DFT results

Formula, Symmetry, Case, Method, Result
Pt2Si3, P63/mmc, "Re_Pt, 25% Re", r²SCAN, "lattice parameter a 3.838 angstrom; cell length c 12.35 angstrom; doped-site bond distance d_avg, averaged over the 8 nearest neighbours 2.532 angstrom; ΔV_atom/V_atom -0.907 %"
Ca5Mg, P-6m2, "(11-20)-oriented surface, 5.7 Å film", r2SCAN+D3(BJ)-ATM, calculated bandgap energy 0.00 eV